Crystal  System  Functional  Remark  Initial-state oxygen 1s core-electron binding energy minus its mean value in the film without defects [eV]  Defect-induced initial-state shift in the O 1s binding energy of the same atom [eV]
amorphous In-Ga oxide (In:Ga = 1:2)  O atom (bonded to 1 In and 2 Ga; 2.91 Å from the defect) at an O vacancy (charge +2; the missing O was bonded to 2 Ga; nearest metals Ga at 1.9 Å, Ga at 2.7 Å, Ga at 2.8 Å, In at 2.8 Å and Ga at 3.1 Å)  r2SCAN  not checked against measurements; a learned potential made the glass; without the cell's charged background, about 0.2 eV higher per unit of positive charge; with the core hole its sign may differ  0.13  0.12
amorphous Ga-Zn oxide (Ga:Zn = 5:1)  O atom (bonded to 3 Ga; 3.04 Å from the defect) at an O vacancy holding one H (charge -1; as H on metal; the missing O was bonded to 3 Ga and 1 Zn; nearest metals Ga at 1.6 Å, Ga at 1.7 Å, Ga at 2.3 Å, Zn at 2.6 Å and Ga at 3.4 Å)  r2SCAN  not checked against measurements; a learned potential made the glass; metals trap two of the electrons; without the cell's charged background, about 0.2 eV higher per unit of positive charge; with the core hole its sign may differ  -0.13  -0.32
amorphous Ga2O3 (a-Ga2O3)  O atom (bonded to 3 Ga; to 4 Ga without the defect; 1.72 Å from the defect) at an O vacancy holding one H (charge +1; as H on metal; the missing O was bonded to 3 Ga; nearest metals Ga at 1.8 Å, Ga at 2.1 Å, Ga at 2.4 Å, Ga at 3.2 Å and Ga at 3.5 Å)  r2SCAN  not checked against measurements; a learned potential made the glass; without the cell's charged background, about 0.2 eV higher per unit of positive charge; with the core hole its sign may differ  0.50  0.29
amorphous indium zinc oxide with an atomic In:Zn ratio of 5:1  O atom (bonded to 4 In; 3.71 Å from the defect) at an O vacancy holding two H (charge +2; as one H on metal and a hydroxyl; the missing O was bonded to 2 In and 1 Zn; nearest metals Zn at 1.8 Å, In at 2.2 Å, In at 2.5 Å, In at 3.4 Å and In at 3.4 Å)  r2SCAN  not checked against measurements; a learned potential made the glass; without the cell's charged background, about 0.2 eV higher per unit of positive charge; with the core hole its sign may differ  0.11  0.45
In-Ga-Zn oxide (amorphous, 5:1:6 metal atomic ratio)  O atom (bonded to 4 In; 2.67 Å from the defect) at an O vacancy holding one H (charge -1; as H on metal; the missing O was bonded to 2 In and 2 Zn; nearest metals Zn at 2.0 Å, In at 2.0 Å, Zn at 2.2 Å, In at 2.4 Å and Zn at 3.1 Å)  r2SCAN  not checked against measurements; a learned potential made the glass; it may ionize in a larger cell; metals trap two of the electrons, and in HSE06 such forms are almost never as stable as charge +1; without the cell's charged background, about 0.2 eV higher per unit of positive charge; with the core hole its sign may differ  -0.34  -0.13
In-Ga-Zn oxide (amorphous, 4:2:3 metal atomic ratio)  O atom (bonded to 2 In, 1 Ga and 1 Zn; 3.13 Å from the defect) at an O vacancy holding one H (charge -1; as H on metal; the missing O was bonded to 1 In, 1 Ga and 1 Zn; nearest metals Ga at 1.8 Å, Zn at 2.5 Å, In at 2.6 Å, Zn at 3.0 Å and In at 3.5 Å)  r2SCAN  not checked against measurements; a learned potential made the glass; it may ionize in a larger cell; metals trap two of the electrons, and in HSE06 such forms are almost never as stable as charge +1; without the cell's charged background, about 0.2 eV higher per unit of positive charge; with the core hole its sign may differ  0.47  0.20
In-Ga-Zn oxide (amorphous, 1:3:2 metal atomic ratio)  O atom (bonded to 2 Ga and 1 Zn; 1.76 Å from the defect) at interstitial H (charge +1; as a hydroxyl; nearest metals Ga at 2.4 Å, In at 2.5 Å, In at 2.5 Å, Zn at 2.7 Å and Ga at 2.9 Å)  r2SCAN  not checked against measurements; a learned potential made the glass; without the cell's charged background, about 0.2 eV higher per unit of positive charge; with the core hole its sign may differ  0.25  0.32
In-Ga-Zn oxide (amorphous, 4:1:1 metal atomic ratio)  O atom (bonded to 1 In, 1 Ga and 2 Zn; 3.16 Å from the defect) at interstitial H (charge +1; as a hydroxyl; nearest metals Ga at 2.7 Å, Ga at 2.7 Å, In at 2.8 Å, In at 2.8 Å and In at 3.0 Å)  r2SCAN  not checked against measurements; a learned potential made the glass; without the cell's charged background, about 0.2 eV higher per unit of positive charge; with the core hole its sign may differ  -0.15  -0.07
In-Ga-Zn oxide (amorphous, 2:1:2 metal atomic ratio)  O atom (bonded to 2 In and 1 Ga; 3.25 Å from the defect) at interstitial H (charge -1; as a hydroxyl; nearest metals In at 2.6 Å, In at 2.7 Å, Ga at 2.7 Å, In at 2.8 Å and In at 3.0 Å)  r2SCAN  not checked against measurements; a learned potential made the glass; it may ionize in a larger cell; metals trap two of the electrons, and in HSE06 such forms are almost never as stable as charge +1; includes a lasting rearrangement of the glass; without the cell's charged background, about 0.2 eV higher per unit of positive charge; with the core hole its sign may differ  0.13  -0.21
amorphous indium zinc oxide with an atomic In:Zn ratio of 1:3  O atom (bonded to 3 In and 1 Zn; 3.28 Å from the defect) at an O vacancy holding two H (charge 0; as two H on metals; the missing O was bonded to 4 Zn; nearest metals Zn at 1.7 Å, Zn at 2.0 Å, Zn at 2.5 Å, Zn at 3.1 Å and Zn at 3.4 Å)  r2SCAN  not checked against measurements; a learned potential made the glass; includes a lasting rearrangement of the glass; with the core hole its sign may differ  0.20  0.05
amorphous In-Ga oxide (In:Ga = 1:5)  O atom (bonded to 2 In and 1 Ga; to 1 In and 2 Ga without the defect; 2.45 Å from the defect) at interstitial H (charge -1; as H on metal; nearest metals Ga at 1.5 Å, In at 2.5 Å, Ga at 2.8 Å, Ga at 2.9 Å and Ga at 3.2 Å)  r2SCAN  not checked against measurements; a learned potential made the glass; usually not the lowest form at this charge; without the cell's charged background, about 0.2 eV higher per unit of positive charge; with the core hole its sign may differ  0.03  -0.41
amorphous gallium zinc oxide with an atomic Ga:Zn ratio of 2:1  O atom (bonded to 1 Ga and 2 Zn; 3.39 Å from the defect) at interstitial H (charge -1; as a hydroxyl; nearest metals Zn at 2.2 Å, Zn at 2.5 Å, Ga at 2.5 Å, Ga at 2.7 Å and Ga at 2.7 Å)  r2SCAN  not checked against measurements; a learned potential made the glass; the structure isn't a minimum in HSE06; metals trap two of the electrons; includes a lasting rearrangement of the glass; without the cell's charged background, about 0.2 eV higher per unit of positive charge; with the core hole its sign may differ  -0.67  -0.42
non-crystalline InGaZnO4 formed by cooling at 3 kelvin per picosecond  O atom (bonded to 1 In, 1 Ga and 1 Zn; 3.17 Å from the defect) at an O vacancy with one H 2.9 Å away (charge -1; as H on metal; the missing O was bonded to 3 In; the metals nearest to the vacant site are In at 1.9 Å, In at 1.9 Å, In at 2.0 Å, Zn at 2.9 Å and Ga at 3.5 Å)  r2SCAN  not checked against measurements; a learned potential made the glass; metals trap two of the electrons, and in HSE06 such forms are almost never as stable as charge +1; includes a lasting rearrangement of the glass; without the cell's charged background, about 0.2 eV higher per unit of positive charge; with the core hole its sign may differ  -0.36  -0.07
amorphous gallium zinc oxide with an atomic Ga:Zn ratio of 1:5  O atom (bonded to 1 Ga and 3 Zn; 2.11 Å from the defect) at interstitial H (charge -1; as a hydroxyl; nearest metals Zn at 2.3 Å, Zn at 2.3 Å, Zn at 2.4 Å, Zn at 2.4 Å and Zn at 2.5 Å)  r2SCAN  not checked against measurements; a learned potential made the glass; it may ionize in a larger cell; metals trap two of the electrons, and in HSE06 such forms are almost never as stable as charge +1; includes a lasting rearrangement of the glass; without the cell's charged background, about 0.2 eV higher per unit of positive charge; with the core hole its sign may differ  -0.60  -0.55
In-Ga-Zn oxide (amorphous, 3:2:1 metal atomic ratio)  O atom (bonded to 2 In and 1 Ga; 3.92 Å from the defect) at an O vacancy holding one H (charge -1; as H on metal; the missing O was bonded to 1 In, 1 Ga and 2 Zn; nearest metals Ga at 1.8 Å, Zn at 1.8 Å, In at 2.4 Å, Zn at 2.4 Å and Ga at 2.6 Å)  r2SCAN  not checked against measurements; a learned potential made the glass; it may ionize in a larger cell; metals trap two of the electrons, and in HSE06 such forms are almost never as stable as charge +1; without the cell's charged background, about 0.2 eV higher per unit of positive charge; with the core hole its sign may differ  -0.06  0.00
In-Ga-Zn oxide (amorphous, 1:2:1 metal atomic ratio)  O atom (bonded to 1 In, 2 Ga and 1 Zn; 2.94 Å from the defect) at an O vacancy (charge 0; the missing O was bonded to 1 In and 2 Ga; nearest metals Ga at 1.5 Å, Ga at 1.6 Å, In at 2.3 Å, Zn at 2.9 Å and Zn at 2.9 Å)  r2SCAN  not checked against measurements; a learned potential made the glass; with the core hole its sign may differ  0.56  -0.13
amorphous In-Ga-Zn oxide (In:Ga:Zn = 2:1:3)  O atom (bonded to 1 In, 1 Ga and 2 Zn; 3.69 Å from the defect) at interstitial H (charge -1; as H on metal; nearest metals Zn at 1.6 Å, In at 1.9 Å, Zn at 2.4 Å, Zn at 2.5 Å and Ga at 2.9 Å)  r2SCAN  not checked against measurements; a learned potential made the glass; usually not the lowest form at this charge; without the cell's charged background, about 0.2 eV higher per unit of positive charge; with the core hole its sign may differ  0.49  -0.05
In-Ga-Zn oxide (amorphous, 3:1:2 metal atomic ratio)  O atom (bonded to 2 In and 2 Zn; 3.45 Å from the defect) at interstitial H (charge -1; as a hydroxyl; nearest metals Ga at 2.6 Å, In at 2.7 Å, In at 2.7 Å, Zn at 2.8 Å and Zn at 2.8 Å)  r2SCAN  not checked against measurements; a learned potential made the glass; metals trap two of the electrons, and in HSE06 such forms are almost never as stable as charge +1; includes a lasting rearrangement of the glass; without the cell's charged background, about 0.2 eV higher per unit of positive charge; with the core hole its sign may differ  -0.47  -0.37
amorphous indium gallium oxide with an atomic In:Ga ratio of 1:1  O atom (bonded to 1 In and 2 Ga; 2.06 Å from the defect) at an O vacancy (charge +2; the missing O was bonded to 1 In and 2 Ga; nearest metals Ga at 1.8 Å, In at 1.9 Å, Ga at 2.9 Å, Ga at 3.2 Å and In at 3.7 Å)  r2SCAN  not checked against measurements; a learned potential made the glass; without the cell's charged background, about 0.2 eV higher per unit of positive charge; with the core hole its sign may differ  0.21  0.62
amorphous gallium zinc oxide with an atomic Ga:Zn ratio of 1:1  O atom (bonded to 1 Ga and 3 Zn; 3.09 Å from the defect) at an O vacancy holding one H (charge +1; as H on metal; the missing O was bonded to 1 Ga and 2 Zn; nearest metals Zn at 1.6 Å, Zn at 1.9 Å, Ga at 2.8 Å, Ga at 3.2 Å and Ga at 3.4 Å)  r2SCAN  not checked against measurements; a learned potential made the glass; includes a lasting rearrangement of the glass; without the cell's charged background, about 0.2 eV higher per unit of positive charge; with the core hole its sign may differ  0.50  0.02
amorphous gallium zinc oxide with an atomic Ga:Zn ratio of 1:2  O atom (bonded to 2 Ga and 2 Zn; 3.92 Å from the defect) at an O vacancy holding one H (charge -1; as H on metal; the missing O was bonded to 4 Zn; nearest metals Zn at 1.7 Å, Zn at 2.0 Å, Zn at 2.3 Å, Zn at 2.7 Å and Zn at 3.3 Å)  r2SCAN  not checked against measurements; a learned potential made the glass; it may ionize in a larger cell; metals trap two of the electrons, and in HSE06 such forms are almost never as stable as charge +1; includes a lasting rearrangement of the glass; without the cell's charged background, about 0.2 eV higher per unit of positive charge; with the core hole its sign may differ  0.15  -0.05
In-Ga-Zn oxide (amorphous, 1:1:2 metal atomic ratio)  O atom (bonded to 1 In, 1 Ga and 2 Zn; 3.56 Å from the defect) at interstitial H (charge -1; as a hydroxyl; nearest metals Zn at 2.4 Å, In at 2.6 Å, In at 2.7 Å, Ga at 2.9 Å and Zn at 2.9 Å)  r2SCAN  not checked against measurements; a learned potential made the glass; it may ionize in a larger cell; metals trap two of the electrons, and in HSE06 such forms are almost never as stable as charge +1; includes a lasting rearrangement of the glass; without the cell's charged background, about 0.2 eV higher per unit of positive charge; with the core hole its sign may differ  0.45  0.01
amorphous In-Ga-Zn oxide (In:Ga:Zn = 3:1:1)  O atom (bonded to 4 In; 2.63 Å from the defect) at an O vacancy with one H 2.2 Å away (charge -1; as H on metal; the missing O was bonded to 4 In; the metals nearest to the vacant site are In at 1.8 Å, In at 2.0 Å, In at 2.4 Å, In at 2.6 Å and In at 3.7 Å)  r2SCAN  not checked against measurements; a learned potential made the glass; it may ionize in a larger cell; metals trap two of the electrons, and in HSE06 such forms are almost never as stable as charge +1; without the cell's charged background, about 0.2 eV higher per unit of positive charge; with the core hole its sign may differ  -0.28  -0.16
amorphous In-Zn oxide (In:Zn = 2:1)  O atom (bonded to 2 In and 1 Zn; to 3 In and 1 Zn without the defect; 2.99 Å from the defect) at interstitial H (charge +1; as a hydroxyl; nearest metals Zn at 2.4 Å, In at 2.6 Å, Zn at 2.8 Å, In at 2.9 Å and In at 2.9 Å)  r2SCAN  not checked against measurements; a learned potential made the glass; without the cell's charged background, about 0.2 eV higher per unit of positive charge; with the core hole its sign may differ  -0.03  0.06